diamond cubic Si in Fd-3m, #227, (S_Si–Ga_Si) defect complex, charge 0, spin 1/2, about C3v symmetry, nucleus: Si with 4 Si at 2.35 to 2.37 Å, 3.78 Å from the atom with the most spin, mean of 6 alike
functional: r2SCAN on HSE06 geometries
remark: probably depends on the cell's size; the isotropic part lacks core polarization
A_iso(²⁹Si): -17.2 MHz
²⁹Si dipolar hyperfine coupling T (A∥ = a_iso + 2T): -0.93 MHz

bare Mo(110) surface, O atom (in C11H10Co2O5; bonded to C, and to 3 Mo of the surface) of the adsorbed product of the step CCTBA → CO* + C11H10Co2O5* (CCTBA dissociates at its Co-C bond), coverage = 0.89/nm2
functional: RPBE ΔSCF on r2SCAN+rVV10 geometries
remark: its lab check passed, but had no case like this; the product may have lower forms
O 1s core-level binding energy relative to EF (calibrated against one experimental peak): 531.89 eV

gaseous GaMe3(NCMe), name: (acetonitrile)trimethylgallium
functional: G0W0@ωB97X-D3(BJ)//ωB97X-D3(BJ)
ionisation energy of occupied level 1, counted from the highest, degenerate levels grouped: 8.8 eV

protonolysis reaction TaH2(CH3O)3(g) + H2(g) → TaH3(CH3O)2(g) + CH3OH(g)
functional: PBE0-D3(BJ)//ωB97X-D3(BJ)
remark: the same calculation in ωB97M-V missed its lab check on transition metals' reaction enthalpies
ΔrH(298 K): 130.8 kJ mol⁻¹

monoclinic ZrO2 in P21/c, C on O's site next to Sr on Zr's site, in its lowest form at each charge
functional: HSE06
remark: its two charges lie on unlike sites or axes; a charge isn't stable at this strain; not checked against measurements
(+2/0) charge transition level above the VBM at +2% biaxial strain in the (001) plane: 3.297 eV

the aqueous cleavage of the Si-O bond of Si(C(CH3)3)(CH3)2-OSiH3 (a cluster model of a silylated oxide or low-k film) by water (helped by H3PO4), 3 further explicit waters, etchant at 1 mol/L, direct path with no adduct
functional: B3LYP-D4/C-PCM
remark: this method missed its lab check
increase in Gibbs energy at 25 °C across the pair of points setting the barrier in ωB97M-V: 130.4 kJ mol⁻¹

C on Si's site with added H near the interface of pseudomorphic Si0.75Ge0.25 on Si(001), at a depth of 3.4 Å in the Si from interface 1
functional: r²SCAN
remark: one site in one model; shallow levels aren't counted
stable charge state at the VBM of Si0.75Ge0.25: 0.00 e
stable charge state at the CBM of Si0.75Ge0.25: -1 e

zinc-blende GaAs, B_Ga, uncharged
functional: r2SCAN + T-matrix
remark: not checked against measurements
f_res,min from the phonon scattering phase shifts, sharp or broad resonance: 3.7 THz